PBEsol predicts that a neutral Ga vacancy (site 4 of 4) in Ga4Al3N7 in Cm (28-atom cell) has a net spin magnetisation per cell of 3 Bohr magnetons and a highest spin magnetic moment among all atomic sites of 0.507 Bohr magnetons.
PBEsol predicts that the O<sub>F</sub> defect (3-fold site) in orthorhombic KMnF<sub>3</sub> in Pnma (4.17% O) (remark: not the ground state) has a net spin magnetisation per cell of 39 Bohr magnetons and a highest spin magnetic moment among all atomic sites of 4.298 Bohr magnetons.
r²SCAN+D3(BJ)-ATM predicts that the Sb<sub>Ti</sub> defect in Ruddlesden–Popper Sr<sub>3</sub>Ti<sub>2</sub>O<sub>7</sub> (1 in 8) (remark: doubtful: the moment doesn't fit the electron count, so bands are partly filled on this k-mesh) has a net spin magnetisation per cell of 0.556 Bohr magnetons and a highest spin magnetic moment among all atomic sites of 0.099 Bohr magnetons.
r2SCAN predicts that the O<sub>N</sub> defect (site 1 of 3) in Mg<sub>2</sub>TiSiN<sub>4</sub> in Pmn2<sub>1</sub> (1 in 16) has a net spin magnetisation per cell of 1 Bohr magnetons and a highest spin magnetic moment among all atomic sites of 0.621 Bohr magnetons.
PBE0-1/3 predicts that the Si<sub>N</sub> defect in Hf<sub>2</sub>N<sub>2</sub>Se in P6<sub>3</sub>/mmc (1 in 16) has a net spin magnetisation per cell of 1 Bohr magnetons and a highest spin magnetic moment among all atomic sites of 0.170 Bohr magnetons.
DD-r²SCANH gives the V<sub>Cd</sub>[0] defect (site 4 of 4) in Mg<sub>3</sub>Cd<sub>4</sub>S<sub>6</sub>Se in Cm (28-atom cell) a net spin magnetisation per cell of 1.999 Bohr magnetons.
MS-PBEl predicts that the I<sub>Te</sub> defect (site 2 of 2) in BiTe<sub>2</sub>Br<sub>4</sub> in P-1 (1 in 8) has a net spin magnetisation per cell of 0.999 Bohr magnetons and a highest spin magnetic moment among all atomic sites of 0.255 Bohr magnetons.
WC predicts that the Bi<sub>Te</sub> defect (next to 3 Cd and 1 Mg) in ordered Mg<sub>0.25</sub>Cd<sub>0.75</sub>S<sub>0.75</sub>Te<sub>0.25</sub> in Cm (1 in 4) (remark: doubtful) has a net spin magnetisation per cell of 0.332 Bohr magnetons and a highest spin magnetic moment among all atomic sites of 0.067 Bohr magnetons.
r²SCAN+D4 gives a neutral Al vacancy (site 3 of 4) in GaAl7N8 in Fmm2 (48-atom cell) (remark: doubtful: the moment doesn't fit the electron count, so bands are partly filled on this k-mesh) a net spin magnetisation per cell of 0.824 Bohr magnetons and a highest spin magnetic moment among all atomic sites of 0.364 Bohr magnetons.
LDA predicts that the B<sub>i</sub>[0] defect in GaAlBAs<sub>3</sub> in Cm (36-atom cell) (remark: doubtful) has a net spin magnetisation per cell of 0.163 Bohr magnetons and a highest spin magnetic moment among all atomic sites of 0.025 Bohr magnetons.
SCAN+rVV10 predicts that O substituting for N (site 1 of 2) in Al6N2P3As in Cm (1 in 6) has a net spin magnetisation per cell of 1.001 Bohr magnetons and a highest spin magnetic moment among all atomic sites of 0.134 Bohr magnetons.
PBEsol gives the Na<sub>Si</sub> defect in α-quartz SiO<sub>2</sub> (16.7% Na) (remark: doubtful: the cell's symmetry or starting geometry may have kept it from a lower structure) a net spin magnetisation per cell of 3 Bohr magnetons and a highest spin magnetic moment among all atomic sites of 0.606 Bohr magnetons.
r²SCAN+D3(BJ) gives the Al<sub>Sb</sub>[0] defect (site 1 of 2) in ordered AlP<sub>0.5</sub>Sb<sub>0.5</sub> in R3m (72-atom cell) (remark: doubtful) a net spin magnetisation per cell of 0.500 Bohr magnetons and a highest spin magnetic moment among all atomic sites of 0.078 Bohr magnetons.
PBEsol gives P substituting for Si (site 2 of 5) in Sn2Si5 in C2/m (1 in 30) (remark: doubtful) a net spin magnetisation per cell of 0.239 Bohr magnetons and a highest spin magnetic moment among all atomic sites of 0.019 Bohr magnetons.
mBEEF gives the Sb<sub>Cd</sub> defect (site 2 of 2) in Cd<sub>2</sub>HgZn<sub>3</sub>Se<sub>6</sub> in P3m1 (25% Sb) (remark: doubtful) a net spin magnetisation per cell of 0.494 Bohr magnetons and a highest spin magnetic moment among all atomic sites of 0.102 Bohr magnetons.
LDA predicts that Mo substituting for As in NaMgAsO4 in I-4 (1 in 5) has a net spin magnetisation per cell of 0.926 Bohr magnetons and a highest spin magnetic moment among all atomic sites of 0.749 Bohr magnetons.